DFT results

| Crystal | Space group | Case | Functional | Surface energy [J/m²] |
|---|---|---|---|---|
| La2CuSn6 | Amm2 | (113) surface | r²SCAN | 0.7 |